Ni₃Pt₈Be (P3̄m1)
functional: DFT-r2SCAN
compression modulus: 231 GPa

Sc₅Te₄Se₄ (C2/m)
functional: r2SCAN+rVV10
E_form: -1.6 eV/atom

CsLiB2C14 (P-6m2)
functional: DFT-r2SCAN
magnetic moment: 0.0 μB per atom

Ag₃Fe₃Ga₂Se₈ (P4̄)
functional: DFT-r2SCAN
maximum magnetic moment on an individual atom: 3.43 Bohr magnetons
net magnetization: 0.00 T
unsigned degree of spin polarisation at E_F: 0.00 %
energy advantage of parallel spin alignment over the best alternative arrangement: -99 meV per magnetic atom

In2(CN2)3 (R-3c)
functional: DFT-r2SCAN
density: 3.75 g/cm^3
formation energy with respect to competing phases: -2 meV atom⁻¹
crystal binding energy relative to isolated atoms: 5.17 eV/atom

YV₇S₁₄ (P3̄)
functional: DFT-r2SCAN
remark: the magnetic order is undecided
maximum magnetic moment on an individual atom: 1.33 Bohr magnetons
net magnetization: 0.27 T
energy advantage of parallel spin alignment over the best alternative arrangement: 0.0 meV per magnetic atom

Ca16Bi12Sc15NbS20 (R3m), (01-18) surface
functional: r2SCAN+rVV10
surface energy: 0.6 J m⁻²

RbSc3O5 (Pnma)
functional: DFT-r2SCAN
magnetic moment: 0.0 μB per atom

Be₂In₂O₅ (P1̄)
functional: DFT-r2SCAN
magnetic moment: 0.0 μB per atom

NaTlCu12Al16Th2O48 (F23)
functional: DFT-r2SCAN
mean atomic volume: 9 Å³ per atom

Hf₂ZrNi₂ (C2/m), (201̄) surface plane, spin polarization neglected
functional: DFT-r2SCAN
surface energy: 1.9 J m⁻²

AgAuSc2O4 (P2/m), (11-1) surface
functional: r2SCAN+rVV10
valence band maximum below the vacuum level: 5.3 eV

NaY₅W₁₂O₃₂ (P2/m), (001) surface plane
functional: DFT-r2SCAN
remark: may be polar
surface energy: 1.0 J m⁻²

CaCuAl (Imma), (103) surface plane
functional: DFT-r2SCAN
surface energy: 0.9 J m⁻²

Ga₄NbO₈ (C2/m)
functional: DFT-r2SCAN
E_form: -2.2 eV/atom

ScZrBi (I4/mmm)
functional: r2SCAN+rVV10
G: 36.1 GPa
elastic modulus: 94.6 GPa